2H-tantalum diselenide (uniaxial ε_[1$\bar{1}$00] = +2.4%, ε$_⊥$ = 0) was studied in HSE06+D3(BJ), where its average DOS within approximately ±0.2 eV of the Fermi level equals 0.645 states/eV per atom, its ΔE vs. the undeformed cell equals 6.515 meV per atom and its uniaxial tensile stress (negative in compression) equals 4.185 GPa.

SrY$_2$S$_3$ (P$\bar{3}$m1, no. 164) (initial space group P$\bar{3}$m1, form 2) was studied in WC, where its average DOS within approximately ±0.2 eV of the Fermi level equals 0.338 states/eV per atom.

Within GGA-PBEsol, SrPdCu$_4$ (P$\bar{6}$m2, no. 187) ((0001) plane strained biaxially by -1.5%) (remark: doubtful: the k-mesh, or the interpolation on it, may be too coarse) is found to have an average DOS within approximately ±0.2 eV of the Fermi level of 0.276 states/eV per atom.

TaAgGa$_2$ (P4/mmm, no. 123) (keeping the TaCuGa$_2$ lattice) was studied in TM, where its average DOS within approximately ±0.2 eV of the Fermi level equals 0.228 states/eV per atom and its mean carrier speed at the Fermi energy equals 7.579 10⁵ m/s.

IrSnSe$_4$ (P2/m, no. 10) (keeping the IrSnS$_4$ lattice) was studied in rVV10, where its average DOS within approximately ±0.2 eV of the Fermi level equals 0.362 states/eV per atom.

Lu$_4$CSe$_3$ (Cmmm, no. 65) (keeping the Lu$_4$CS$_3$ lattice) was studied in GGA-PBEsol, where its average DOS within approximately ±0.2 eV of the Fermi level equals 0.252 states/eV per atom.

La$_2$Zn$_5$Sn$_3$ (P$\bar{4}$m2, no. 115) was studied in r2SCAN meta-GGA, where its average DOS within approximately ±0.2 eV of the Fermi level equals 0.217 states/eV per atom.

Pd$_2$Te (P6$_3$/mmc, no. 194) was studied in MS2, where its average DOS within approximately ±0.2 eV of the Fermi level equals 0.597 states/eV per atom.

TaCu$_2$ (Fd$\bar{3}$m, no. 227) ((110) plane strained biaxially by -0.8%) was studied in r2SCAN meta-GGA, where its average DOS within approximately ±0.2 eV of the Fermi level equals 1.739 states/eV per atom, its ΔE vs. the undeformed cell equals 1.253 meV per atom and its average in-plane stress (tensile positive) equals -1.949 GPa.

Sb$_3$Te$_4$ (R$\bar{3}$m, no. 166) was studied in r²SCAN+D3(BJ) (remark: doubtful), where its average DOS within approximately ±0.2 eV of the Fermi level equals 0.465 states/eV per atom.

TiNb$_2$Cd (P4$_2$/mmc, no. 131) was studied in HISS, where its average DOS within approximately ±0.2 eV of the Fermi level equals 0.918 states/eV per atom.

Within optB86b-vdW, Hf$_2$SnO (Cc, no. 9) is found to have an average DOS within approximately ±0.2 eV of the Fermi level of 0.283 states/eV per atom.

PdNiInBi (P4mm, no. 99) was studied in rMS-RPBEl, where its average DOS within approximately ±0.2 eV of the Fermi level equals 0.426 states/eV per atom and its mean carrier speed at the Fermi energy equals 5.621 10⁵ m/s.

Au$_6$CdBi (Pmm2, no. 25) was studied in GGA-PBEsol, where its average DOS within approximately ±0.2 eV of the Fermi level equals 0.237 states/eV per atom, its shear modulus (VRH average) equals 19.17 GPa, its isotropic Young's modulus in the Voigt–Reuss–Hill (VRH) scheme equals 54.73 GPa, its ν$_H$ equals 0.427, its aggregate compressional wave velocity V$_P$ equals 3.009 km/s and its polycrystalline transverse sound velocity equals 1.072 km/s.

NiAl2Se4 (C2/m) (on the lattice of NiCo2Se4) was studied in BEEF-vdW, where its average DOS within approximately ±0.2 eV of the Fermi level equals 0.416 states/eV per atom.

cobalt digermanide (CoGe$_2$) (C2/m, no. 12) was studied in HSEsol, where its average DOS within approximately ±0.2 eV of the Fermi level equals 0.327 states/eV per atom.

Within WC, NbMoInC (P-3m1) is found to have an average DOS within approximately ±0.2 eV of the Fermi level of 0.541 states/eV per atom.

Within v2-sregTM, CoRu$_2$Sb (Fm$\bar{3}$m, no. 225) ((111) plane strained biaxially by +3%) is found to have an average DOS within approximately ±0.2 eV of the Fermi level of 0.704 states/eV per atom, a mean carrier speed at the Fermi energy of 2.877 10⁵ m/s, a near-E$_F$ spin polarization of 55.93 % and a maximum site-projected spin moment of 1.762 Bohr magnetons.

VCu8 (I4/mmm) (+1.5% uniaxial strain along [001]) was studied in GGA-PBEsol (remark: not the ground state), where its average DOS within approximately ±0.2 eV of the Fermi level equals 0.732 states/eV per atom, its near-E$_F$ spin polarization equals 34.69 %, its maximum site-projected spin moment equals 1.662 Bohr magnetons, its ΔE vs. the undeformed cell equals 0.398 meV per atom and its uniaxial tensile stress (negative in compression) equals 1.028 GPa.

InGa$_3$N$_3$Sb (P3m1, no. 156) was studied in DFT-LDA, where its average DOS within approximately ±0.2 eV of the Fermi level equals 0.174 states/eV per atom.

Within GGA-PBEsol, W6PtRh (P4/mmm) (-2% uniaxial strain along [001]) is found to have an average DOS within approximately ±0.2 eV of the Fermi level of 0.896 states/eV per atom, a ΔE vs. the undeformed cell of 3.258 meV per atom and a uniaxial tensile stress (negative in compression) of -3.136 GPa.

Within MS1, TiNi$_2$Ga (P4/mmm, no. 123) ((001) plane strained biaxially by -1.6%) is found to have an average DOS within approximately ±0.2 eV of the Fermi level of 0.686 states/eV per atom, a mean carrier speed at the Fermi energy of 3.763 10⁵ m/s, a ΔE vs. the undeformed cell of 2.722 meV per atom and an average in-plane stress (tensile positive) of -2.561 GPa.

PtCo$_2$CuAl$_4$ (R$\bar{3}$m, no. 166) (keeping the NiCo$_2$CuAl$_4$ lattice) was studied in OFR2, where its average DOS within approximately ±0.2 eV of the Fermi level equals 0.288 states/eV per atom.

Within r2SCAN meta-GGA, In$_2$GeS$_4$ (I$\bar{4}$m2, no. 119) (under 8 GPa pressure) is found to have an average DOS within approximately ±0.2 eV of the Fermi level of 0.138 states/eV per atom.